Calculated properties

compound	symmetry	system	functional	result
GeSi2C2Sn	P3m1, no. 156	neutral C vacancy defect (next to 4 Si), 24-atom cell, from the pure elements	PBE	E_f -0.77 eV
Y2Sc2AlPN4	Imm2, no. 44	-	PBEsol	formation energy from the elements -1.48 eV/atom